Calculated properties

Q: What does DFT (r2SCAN) give for the K_i defect in cubic Al8SbAs7 (space group F-43m) (alloy with an ordered atomic arrangement)?
A: The Bader charge of the K atom in charge state +1 is 0.59 e.